1. clean Au(111), ordered monolayer of the alcohol C8H18O (R-OH → RO* + ½ H2, R = octyl), 3.92 molecules/nm², 2 per cell: optB88-vdW on rev-vdW-DF2 geometries (remark: not checked against measurements; without the herringbone reconstruction) per-molecule reaction energy ΔEr (from the uncoated surface and gaseous reactant, ΔEr < 0 favorable) 0.01 eV
2. amorphous mixed oxide of indium, gallium and zinc in the atomic proportions 1:4:1, O atom (neighbours Ga at 1.87 Å (which has 4 O), Zn at 1.93 Å (4 O), In at 2.23 Å (6 O); 1.43 Å from the defect) at an O vacancy (charge +2; the missing O was bonded to 2 Ga and 1 Zn; nearest metals Zn at 2.0 Å, Ga at 2.3 Å, Ga at 2.6 Å, In at 3.0 Å and Ga at 3.7 Å), 1 eV smearing, energy calibration from the experimental ZnO peak position: r2SCAN with half a core hole (remark: not checked against measurements; a learned potential made the glass; includes a lasting rearrangement of the glass) cross section at the 1st of 3 maxima in the O K-edge NEXAFS spectrum 1.31 Mb, X-ray absorption cross-section σ at the 2nd of 3 O K-edge peaks 1.20 Mb, oxygen K-edge X-ray absorption cross section at peak 3 of 3 0.43 Mb